Computed values

Si dangling bond (backed by two C and one N) with added SH near the interface of nitrided SiO2 on 4H-SiC(11-20), 0.7 Å into the 4H-SiC from interface 2 | r2SCAN (remark: one site in one model; shallow levels aren't counted; a lower structure may be missing) | thermodynamically stable charge state over the entire 4H-SiC band gap: 0.00 e